Simulation summary

compound  space group  theory  magnetic moment [μB per atom]
TlBi(PO4)2  I-4  DFT (r2SCAN)  0.00
Ac2Cu2In  P4/mbm  DFT (r2SCAN)  0.00
ThFe2Si2  I4/mmm  DFT (r2SCAN)  0.00
TaW6Mo2As  P4/nmm  DFT (r2SCAN)  0.00
Li3TcO5  P21/m  r2SCAN+rVV10  0.00
spinel zinc cobaltite  -  DFT (r2SCAN)  0.00
CeCo2GeSi  I4mm  DFT (r2SCAN)  0.14
RbCu2Si  P63/mmc  r2SCAN+rVV10  0.00
Os2BeSi2  I4/mmm  DFT (r2SCAN)  0.00
CaGa  Cmcm  r2SCAN+rVV10  0.00
LaS (lanthanum monosulfide)  P63/mmc  DFT (r2SCAN)  0.00
ScRh3C  Pm-3m  DFT (r2SCAN)  0.00